Simulation summary

cubic perovskite SZO by vdW-DF-C09 → calculated electronic band gap 3.23 eV